First-principles data

Ge2Sb2Se5 (Cm, monoclinic); DFT (r2SCAN) (remark: doubtful: the gap is so narrow that the bands may be crossed or inverted); calculated smallest valence-to-conduction band gap at the same k-point 0.289 eV
MgZnSi2N4 (Pc, monoclinic), shear strain of +1.8% between the [010] and [001] directions; PBE+D4; calculated smallest valence-to-conduction band gap at the same k-point 3.851 eV